Simulation summary

We ran PET-MAD-S 1.6 (machine-learned potential) on tetragonal Sr2CsF5 (space group I4/mmm) and found that its formation energy is -3.77 eV per atom.
When AlSbO4 (space group P3121) is calculated with SevenNet-0 (machine-learned potential), the formation energy is -1.93 eV per atom.
We ran rMS-RPBEl on orthorhombic ZnPtZr (space group Cmcm) and found that its formation energy is -0.88 eV per atom.
When orthorhombic RuLa2P (space group Amm2) is calculated with BEEF-vdW, the formation energy is -0.84 eV per atom.
When Sr2Sc3InO8 (space group Cm) is calculated with r2SCAN+D3(BJ)-ATM (remark: doubtful: it includes the strain energy of another functional's geometry), the formation energy is -3.31 eV per atom.
We ran r2SCAN-L on GePb2C2Sn (space group P3m1) and found that its formation energy is 0.90 eV per atom.
We ran rMS-RPBEl on trigonal ScY3C2S2 (space group P3m1) (remark: doubtful: it includes the strain energy of another functional's geometry) and found that its formation energy is -1.31 eV per atom.
When Cu2AlGaCl8 (space group C2) is calculated with SOGGA, the formation energy is -1.04 eV per atom.